Calculated properties

protonolysis reaction Ga(CH3)(NH2)2(g) + NH3(g) → Ga(NH2)3(g) + CH4(g)
functional: ωB97M-V//ωB97X-D3(BJ)
ΔH of reaction at 298 K: -38.3 kJ/mol
ΔrG(100 °C, 1 bar): -35.5 kJ/mol
ΔrG(200 °C, 1 bar): -35.3 kJ/mol
ΔrG(300 °C, 1 bar): -35.3 kJ/mol
ΔrG(400 °C, 1 bar): -35.3 kJ/mol

reaction Me-amd* → CH3CNCH3* + CH3N* on Sc/Si-terminated ScSi(010) (axes c < a < b), Me-amd: N,N'-dimethylacetamidinate
functional: harmonic transition-state theory on RPBE//rev-vdW-DF2
remark: the surface itself rearranges; the barrier may be too low, as DFT didn't follow the whole path
log10 of the forward rate coefficient in s⁻¹ at 200 °C: -8.0
log10 of the forward rate coefficient in s⁻¹ at 300 °C: -4.5
log10 of the forward rate coefficient in s⁻¹ at 400 °C: -2.0
common logarithm of the rate constant of the back reaction in s⁻¹ per site, at 300 °C and unit coverages: 2.7